Simulation summary

GeS4Sb2 (space group R-3m), -3% biaxial strain in the (0001) plane, other dimensions held
functional: r2SCAN+rVV10
remark: without LO-TO splitting
highest optical phonon frequency at Γ: 317 cm⁻¹

CaLa2O6Sn (space group R3)
functional: PBEsol
static k value: 20.9